Calculated properties

- NbWMoCo5 (Amm2, orthorhombic): GGA-PBEsol net magnetic moment μ 0.10 μB per atom